First-principles data

NbRu2Pt (space group #123), Mo-on-Nb substitution (MoNb), substituted fraction x = 1/8 / SOGGA / density of states within about 0.4 eV of the Fermi level: 0.765 states/eV per atom
Ga4Al4Te3Se5 (space group #156), Sb-on-Te substitution (SbTe) (site 1 of 3), substituted fraction x = 1/9 / optB88-vdW (remark: doubtful) / net spin moment of the cell: 0.001 μB / largest spin moment on one atom: 0.000 μB
IrCo4Ni3(11-20) surface (space group #156), 5.1 Å thick film / r²SCAN / surface energy: 2.49 J/m2
Mg2FeGa3 (space group P63/mmc) / DFT-LDA / density of states within about 0.4 eV of the Fermi level: 0.636 states/eV per atom / spin polarisation near the Fermi level: -39.09 % / largest spin moment on one atom: 1.555 μB
beta-HCoO2(10-10) surface, 4.1 Å thick film / r²SCAN / surface energy: 2.43 J/m2
Hf5Ru4In(110) surface (space group #123), 9.0 Å thick film / HSE (remark: doubtful: it includes the strain energy of another functional's geometry) / surface energy: 2.20 J/m2
SrB<sub>2</sub>PtO<sub>6</sub> (space group R-3), Zn substituting for B, 1-in-8 replacement / r²SCAN / lattice constant a: 4.910 Å / lattice constant c: 16.82 Å / mean distance from the doped site to its 3 nearest neighbours: 1.897 Å / change in volume per atom: 1.523 %
YPt2Ge (space group #194), Pd-on-Pt substitution (PdPt), substituted fraction x = 1/16 / rev-vdW-DF2 / density of states within about 0.4 eV of the Fermi level: 0.407 states/eV per atom
NbPd6Zn (space group #123), neutral Nb on the Zn site (NbZn), supercell of 32 atoms / HSE / density of states within about 0.4 eV of the Fermi level: 0.231 states/eV per atom
PtNi3Si5 (space group P3m1), Pd substituting for Ni (next to 1 Pt and 7 Si), 1 in 12 / PET-OMat-S (machine-learned potential) / substitution energy: 0.29 eV
Cd2HgSSe2(100) surface (space group #119), 8.5 Å thick film / HSE / electron affinity: 4.28 eV
TlHBr2(100) surface (space group #140), 7.3 Å thick film / SevenNet-0 (machine-learned potential) (remark: doubtful: the reference from which the result counts may be unsound) / surface energy: -0.01 J/m2
Sc2Al3Ge2 (space group #12) / HSE / calculated band gap: 0.00 eV
Sc4ZrAg (space group #123) / GGA-PBEsol / volume: 22.0 Å³/atom
Pt4NiAlCo4 (space group #65) / PET-OMat-S (machine-learned potential) / elastic Debye temperature: 360.0 K
Cu2SnCl6 (space group #148), 2D form, 2-layer-thick film / vdW-DF-cx / ionization energy: 6.03 eV